Calculated properties

## Pt2TiGa (space group Pmmn)
r²SCAN results
per-atom electron population of the occupied Pt(5d) states: 8.9
normalized first moment of the occupied Pt 5d projected density of states about EF: -4.16 eV
per-atom electron population of the occupied Ti(3d) states: 2.8
normalized first moment of the occupied Ti 3d projected density of states about EF: -2.76 eV
per-atom electron population of the occupied Ga(4s) states: 1.2
normalized first moment of the occupied Ga 4s projected density of states about EF: -7.70 eV

## C13H15BrO3 (space group P21)
r2SCAN+rVV10 results
per-atom electron population of the occupied C(2p) states: 2.7
occupied C 2p band center relative to the valence band maximum: -5.30 eV
per-atom electron population of the occupied H(1s) states: 0.6
occupied H 1s band center relative to the valence band maximum: -5.52 eV
per-atom electron population of the occupied O(2p) states: 4.4
occupied O 2p band center relative to the valence band maximum: -5.15 eV